Calculated properties

The reaction Si3H8(g) → SiH(SiH3)2* + H* (dissociative adsorption) at the two atoms of one dimer (bare Ge and bare Ge) on otherwise H-terminated Si(001)-(2×1) (2.36 nm² slab cell) was studied in rev-vdW-DF2//r2SCAN+rVV10 (remark: not checked against measurements), where its ΔE_ads before reaction (negative if bound) equals -0.51 eV and its reaction energy with the separated reactants as the zero of energy, to the product equals -1.81 eV. Within r2SCAN on r2SCAN+rVV10 geometries, a surface Ir atom (bonded to 9 Ir, and to N and Hf of the adsorbate; 0.2 Å above the adsorbate-free surface's top heavy atom; one of 2 alike) beside the adsorbed product of the step Hf(NMe2)4 → Hf(NMe2)3* + NMe2* on uncovered (111) face of iridium (coverage 0.98 × 10¹⁴ cm⁻²) (remark: the product may have lower forms) is found to have a Bader effective charge of iridium in the ground state of -0.02 e and a QTAIM charge of Ir in the presence of the core hole, including the hole's charge of -0.16 e. Interstitial Ni in Cu2O in Pn-3m was studied in r2SCAN (remark: a lower state may be missing), where its number of unpaired electrons per defect of charge +1 equals 1, its number of unpaired electrons per defect of charge 0 equals 0.0 and its μ_Ni in the PAW sphere at defect charge state q = +1 equals 0.58 Bohr magnetons. Within r2SCAN+rVV10, an inhibitor layer of benzoic acid (bound by PhCOOH → C7H5O2* + ½ H2) on clean (0001) facet of Ru (lateral cell area: 1.57 nm²) (remark: this method missed its lab check on layers' densities and losses) is found to have a reaction energy per newly adsorbed molecule as the surface density rises from 0 to 0.6 molecules/nm² of -3.62 eV, a reaction energy per newly adsorbed molecule as the surface density rises from 0.6 to 1.3 molecules/nm² of -3.64 eV, a reaction energy per newly adsorbed molecule as the surface density rises from 1.3 to 1.9 molecules/nm² of -3.66 eV and a reaction energy per newly adsorbed molecule as the surface density rises from 1.9 to 2.5 molecules/nm² of -1.22 eV. Within r2SCAN-D4//ωB97X-D3(BJ), the gas-phase insertion reaction of SiCl2 with TiI4 giving Ti(SiCl2I)I3 (remark: the same calculation in ωB97M-V missed its lab check on transition metals' reaction enthalpies; a species has a lower, rearranged form) is found to have an enthalpy of reaction at 298 K of -72.6 kJ/mol. Ge substituting for In in free-standing monolayer InSe was studied in r2SCAN+rVV10 (remark: not checked against measurements), where its formation energy when neutral (from diamond-structure Ge and solid In) equals 1.82 eV. O interstitial in amorphous Ga2O3 (peroxide configuration when the defect charge is 0, one O coordinated to Ga at 1.95 and 1.97 Å, the other to Ga at 1.91 and 2.03 Å, Fermi energy at the conduction band edge, relative to ½O2) was studied in r2SCAN (remark: a learned potential made the glass; not checked against measurements, and a related check on crystals missed; a single hole may be bound too weakly; one site in one model), where its ΔE_f (charge -1) equals -0.52 eV. the S_Al defect at the Σ9 (221)[1-10] symmetric tilt GB in CsCl-type NiAl (4.06 at/nm² of solute) was studied in LAK + Landauer transport (remark: the same calculation in r2SCAN missed its lab check on pure metals' clean boundaries; a lower structure may exist; the solute changed the boundary's structure; may not be converged), where its increase in resistance-area product over the clean boundary equals 0.15 fΩ m², its Sharvin-corrected specific resistance equals 1.33 fΩ m², its electron reflection coefficient R (mean) equals 58.4 % and its area-normalized Landauer conductance equals 0.4404 ×10¹⁵ S/m². Within r2SCAN+rVV10//rev-vdW-DF2, SiF3* → SiF2* + F* on Rh(111) (remark: not checked against measurements; the slab's lower magnetic state isn't used) is found to have a reaction energy for separately adsorbed reactants and products of 0.95 eV. Within ωB97M-V//ωB97X-D3(BJ), the gas-phase dissociative electron attachment e⁻ + ZrF(NMe2) → ZrF + NMe2⁻ (remark: not checked against measurements; a ground state's spin is unsure) is found to have a 0 K thermochemical limit for the reaction of 3.20 eV. Within rev-vdW-DF2//r2SCAN+rVV10, the reaction SiMe2(NMe2)2 → SiMe2(NMe2)* + NMe2* (dissociative adsorption) on bare (0001) surface of α-Al2O3 (1.37 nm² slab cell) (remark: not checked against measurements) is found to have a ΔE_ads before reaction (negative if bound) of -2.22 eV, a reaction energy with the separated reactants as the zero of energy, to the product of -2.40 eV and a reaction energy at the most stable site found, from separated reactants to product of -2.72 eV. W on Sc's site in Al3Sc in Pm-3m was studied in r2SCAN + defect scattering theory (remark: not checked against measurements), where its residual resistivity increase per at.% of defects, dilute limit equals 12.9 μΩ cm per at.%. P42/nmc-phase Hf0.5Zr0.5O2 whose cation sites are 3.12% Mg and whose O sites are 1.56% vacant, the vacancies compensating the dopant (Zr16Hf15MgO63 SQS supercell, one configuration, matched to the polar phase's (111) plane at -3% biaxial strain, own lowest-energy orientation) was studied in r2SCAN+rVV10 (remark: not checked against measurements; the tetragonal cell is distorted, and is tetragonal only on average), where its direction-averaged optical permittivity equals 4.72. Within r2SCAN+rVV10, a freestanding β-phase ZrNCl monolayer with one N atom replaced by O (remark: depends on the cell's size; not checked against measurements) is found to have a formation energy when neutral (from O2 gas and N2 gas) of -2.36 eV. Within r2SCAN-D4//ωB97X-D3(BJ), the gas-phase dissociative ionization e⁻ + ZrCl3(SMe) → ZrCl3⁺ + SMe + 2 e⁻ (remark: not checked against measurements) is found to have a 0 K thermochemical limit for the reaction of 11.32 eV. Within transition-state theory on HSE06-D3(BJ)//r2SCAN+rVV10, the etch step (*N)2(*NH)Si(CF3) + HCl(g) → (*N)2(*NH)SiCl + CHF3(g) (HCl replacing CF3) on β-Si3N4(0001) (NH2: 6.0 nm⁻², NH: 6.0 nm⁻²) (periodic slab with a lateral area of 1.50 nm²) (remark: r2SCAN+rVV10 missed its lab check on barriers) is found to have a log10 of the rate of passage through the TS in s⁻¹ per free site from the gas-phase reactant at 1 Torr and 25 °C of -31.3, a log10 of the rate of passage through the TS in s⁻¹ per free site from the gas-phase reactant at 1 Torr and 250 °C of -16.5, a log10 of the rate of passage through the TS in s⁻¹ per free site from the gas-phase reactant at 1 Torr and 600 °C of -8.5, a log10 of the rate constant in s⁻¹ for reaction from the adsorbed state at 25 °C of -25.5 and a log10 of the rate constant in s⁻¹ for reaction from the adsorbed state at 250 °C of -9.4.